Simulation summary

N3 Ta1 W2 (P3m1), C replacing N (CN) (site 3 of 6), 1 out of 24; MS0; electronic density of states near the Fermi level (within about 0.4 eV) 0.573 states/eV per atom
Ba5Ga5Si (P-6m2); N12; electronic density of states near the Fermi level (within about 0.4 eV) 0.454 states/eV per atom
D019 WIr3; vdW-DF; electronic density of states near the Fermi level (within about 0.4 eV) 0.585 states/eV per atom
Cu3P (P63cm), Sn substituting for P, 1 in 6; WC; electronic density of states near the Fermi level (within about 0.4 eV) 0.189 states/eV per atom
FeSn2 (I4/mcm), Nb substituting for Fe, 1 in 8; DFT (PBEsol) (remark: not the ground state); electronic density of states near the Fermi level (within about 0.4 eV) 0.650 states/eV per atom; spin polarisation near the Fermi level -26.85 %; total spin moment m_s of the cell 9.49 μB; maximum site-projected spin moment 1.777 μB
Ag1 Co1 (P-3m1), Cd replacing Ag (CdAg) (site 3 of 3), 16.7% Cd doping; HSE06 hybrid DFT; electronic density of states near the Fermi level (within about 0.4 eV) 0.292 states/eV per atom; spin polarisation near the Fermi level -20.26 %; total spin moment m_s of the cell 12.43 μB; maximum site-projected spin moment 2.302 μB
Mo4 Pt4 Ru4 Ta1 W3 (Immm); HSE06 hybrid DFT; electronic density of states near the Fermi level (within about 0.4 eV) 0.461 states/eV per atom; ΔE_mix vs. Pmmm WMoRuPt and Pmmm TaMoRuPt -5.310 meV/atom
Pd5CuIn2 (Pbam), Pt substituting for Cu, 1 in 4; HSE06 hybrid DFT; electronic density of states near the Fermi level (within about 0.4 eV) 0.287 states/eV per atom
Ir2 Rh1 (Immm); r2SCAN meta-GGA; electronic density of states near the Fermi level (within about 0.4 eV) 0.985 states/eV per atom
Al3 Ti1 (C2/m), Zr replacing Ti (ZrTi), 1 out of 9; r2SCAN meta-GGA; electronic density of states near the Fermi level (within about 0.4 eV) 0.499 states/eV per atom
Ni2 Pd3 (C2/c), neutral Ni-on-Pd antisite (NiPd) (next to 6 Ni and 6 Pd), 30 atoms/cell; r2SCAN meta-GGA; electronic density of states near the Fermi level (within about 0.4 eV) 0.954 states/eV per atom; spin polarisation near the Fermi level -66.89 %; total spin moment m_s of the cell 16.71 μB; maximum site-projected spin moment 1.072 μB
Cu6 Nb1 Te8 W1 (P-4m2), neutral Te interstitial (Te_i), 32 atoms/cell; HSEsol; electronic density of states near the Fermi level (within about 0.4 eV) 0.145 states/eV per atom
C4 Ta7 W1 (Pm); r2SCAN meta-GGA; electronic density of states near the Fermi level (within about 0.4 eV) 0.304 states/eV per atom
Ca1 Ge2 Ir2 (I4/mmm), Fe replacing Ir (FeIr), 1 out of 10; DFT (PBEsol); electronic density of states near the Fermi level (within about 0.4 eV) 0.357 states/eV per atom
Bi1 In4 Te3 (I4/mmm), I replacing Te (ITe) (site 1 of 2), 1 out of 12; HISS; electronic density of states near the Fermi level (within about 0.4 eV) 0.321 states/eV per atom
Co1 Mg13 (C2/m), neutral Mg-site vacancy (VMg) (site 1 of 5), 28 atoms/cell; r2SCAN meta-GGA; electronic density of states near the Fermi level (within about 0.4 eV) 0.420 states/eV per atom
monoclinic V6C5 (C2/m), neutral C-site vacancy (v_C) (site 1 of 3), 33 atoms/cell; vdW-DF-cx; electronic density of states near the Fermi level (within about 0.4 eV) 0.519 states/eV per atom
Mo3 Rh1 (Pm-3n); DFT (PBEsol); electronic density of states near the Fermi level (within about 0.4 eV) 1.159 states/eV per atom
Ge1 Rh2 (Pnma); r2SCAN meta-GGA; electronic density of states near the Fermi level (within about 0.4 eV) 0.677 states/eV per atom
Br8 Nb3, Hf replacing Nb (HfNb) in a sheet, 1 out of 9; r2SCAN meta-GGA (remark: doubtful: the average over energy may be far from the value at the Fermi level itself, and can even change the other way); electronic density of states near the Fermi level (within about 0.4 eV) 0.222 states/eV per atom
Al4 Co1 Mn3 (P4/mmm); MVS (remark: doubtful); electronic density of states near the Fermi level (within about 0.4 eV) 0.553 states/eV per atom; spin polarisation near the Fermi level -23.40 %; maximum site-projected spin moment 3.165 μB
Cu8 Ga1 Y3 (Cm); DFT (PBEsol); electronic density of states near the Fermi level (within about 0.4 eV) 0.544 states/eV per atom
Au4 Pd1 Y1 (R3m), Li replacing Au (LiAu) (6-fold site), 1 out of 16; HSE06 hybrid DFT; electronic density of states near the Fermi level (within about 0.4 eV) 0.344 states/eV per atom
C4 Hf4 Nb1 (I4/m); DFT (PBEsol); electronic density of states near the Fermi level (within about 0.4 eV) 0.385 states/eV per atom